Simulation summary

When KPtH3 in P6_3/mmc is calculated with PBEsol, the formation energy from the elements is -0.3 eV/atom. When RuFe2ZnC in P4/mmm (at 5 GPa) is calculated with TM, the atomic volume is 11 Å^3/atom. When Pd4Zn3Al in I4/mmm is calculated with r2SCAN, the atomic volume is 14 Å^3/atom. When MgLa2SiO6 in R-3 is calculated with RS-DDH, the calculated smallest valence-to-conduction band gap at the same k-point is 6.208 eV. We ran HSE06 on thallium manganese fluoride (TlMnF3) in Pm-3m and found that its largest local spin magnetic moment μ_spin is 4.623 μB. Measurements on it find an ordered moment of 4.9 μB (cubic perovskite, for Mn, 4.2 K, neutron diffraction). When tellurium trioxide (TeO3) in P6_322 is calculated with HSE06, the calculated smallest valence-to-conduction band gap at the same k-point is 2.080 eV and the median optical transition energy E_med is 9.892 eV. We ran HSE06+D3 on C6H10Br2N2Pt in P2_1/c and found that its minimum first-shell distance around Br is 2.429 Å and its maximum first-shell bond length around bromine is 2.523 Å. We ran PBEsol on Ag2NiAu in P4/mmm (remark: doubtful: the average over energy may be far from the value at the Fermi level itself, and can even change the other way) and found that its electronic density of states near the Fermi level (within about 0.2 eV) is 0.637 states/eV per atom. We ran HISS+SOC on CaCd2SSe2 in Imm2 and found that its electron effective mass m* is 0.20 m_e. We ran LDA (VWN) on Ag2AlGaO4 in P2/m and found that its calculated smallest valence-to-conduction band gap at the same k-point is 1.096 eV. When Mg4RuCu3 in P4/mmm is calculated with PET-OMat-S (machine-learned potential), the elastic stiffness c44 is 57.44 GPa and the Poisson's ratio (Hill) is 0.326. We ran PET-MAD-S 1.6 (machine-learned potential) on V2Sn in I4/mmm and found that its atomic volume is 16 Å^3/atom.